Calculated properties

## OH-terminated amorphous SiO2 (4.1 OH nm⁻²), surface O atom (bonded to H and Si, and to Mg of the adsorbate; level with the adsorbate-free surface's top heavy atom; one of 2 alike) beside intact adsorbed MgCp2, adsorbed at an areal density of 0.69/nm²
PBEsol ΔSCF on r2SCAN+rVV10 geometries results
remark: its lab check passed, but had no case like this; one small patch, and a learned potential made the glass; the surface is metastable, as it has a lower form; partly dissociated, with a bond stretched by over 18%
binding energy E_b of the oxygen 1s level with respect to the vacuum level of the surface without adsorbates (calibrated to one measured line): 538.05 eV
O 1s chemical shift referenced to the substrate's own O 1s line: -0.11 eV

## a-Al2O3 with F coverage of 7.2 nm⁻², surface O atom (bonded to 3 Al; 3.7 Å below the adsorbate-free surface's top heavy atom) beside intact adsorbed AlEt3, adsorbed at an areal density of 0.90/nm²
PBEsol ΔSCF on r2SCAN+rVV10 geometries results
remark: its lab check passed, but had no case like this; one small patch, and a learned potential made the glass; the surface is metastable, as it has a lower form; partly dissociated, with a bond stretched by over 18%; a bond of the surface opens
binding energy E_b of the oxygen 1s level with respect to the vacuum level of the surface without adsorbates (calibrated to one measured line): 537.47 eV
O 1s chemical shift referenced to the substrate's own O 1s line: -0.27 eV

## hydroxylated monoclinic HfO2(-111) surface (2.3 terminal OH/nm², 2.3 bridging OH/nm²), surface O atom (bonded to 3 Hf, and to Hf of the adsorbate; 1.0 Å below the adsorbate-free surface's top heavy atom) beside the adsorbed product of the step O-H* + O-Hf(NEtMe)3* → (O)2Hf(NEtMe)2* + HNEtMe (earlier: Hf(NEtMe)4 binds at O-H and loses NEtMe as HNEtMe), adsorbed at an areal density of 0.76/nm²
PBEsol ΔSCF on r2SCAN+rVV10 geometries results
remark: its lab check passed, but had no case like this; the product may have lower forms
binding energy E_b of the oxygen 1s level with respect to the vacuum level of the surface without adsorbates (calibrated to one measured line): 535.38 eV
O 1s chemical shift referenced to the substrate's own O 1s line: 0.03 eV

## clean amorphous InGaZnO4, surface O atom (bonded to Ga, Zn and In, and to In of the adsorbate; 1.9 Å below the adsorbate-free surface's top heavy atom) beside intact adsorbed In(NMe2)3, adsorbed at an areal density of 0.86/nm²
HSE06 ΔSCF on r2SCAN+rVV10 geometries results
remark: its lab check passed, but had no case like this; one small patch, and a learned potential made the glass
binding energy E_b of the oxygen 1s level with respect to the vacuum level of the surface without adsorbates (calibrated to one measured line): 536.05 eV
O 1s chemical shift referenced to the substrate's own O 1s line: 0.00 eV

## O(2×2)/Ru(0001) surface with hcp-site O at 1/4 ML coverage, surface O atom (bonded to 3 Ru, and to Al of the adsorbate; 0.1 Å above the adsorbate-free surface's top heavy atom) beside intact adsorbed AlH3(NMe3), adsorbed at an areal density of 0.99/nm²
PBEsol ΔSCF on r2SCAN+rVV10 geometries results
remark: its lab check passed, but had no case like this; at best metastable, as a reacted form is lower
E_B(O 1s) (E_F = 0, calibrated to one experimental line): 530.67 eV

## clean monoclinic ZrO2(-111) slab, surface O atom (bonded to 2 Zr, and to Si of the adsorbate; 0.1 Å above the adsorbate-free surface's top heavy atom) beside reacted SiMe3Cl (split into C3H9Si (on O) and Cl (on Zr)), adsorbed at an areal density of 0.75/nm²
PBEsol ΔSCF on r2SCAN+rVV10 geometries results
remark: its lab check passed, but had no case like this; other products may be lower
binding energy E_b of the oxygen 1s level with respect to the vacuum level of the surface without adsorbates (calibrated to one measured line): 536.03 eV
O 1s chemical shift referenced to the substrate's own O 1s line: 0.69 eV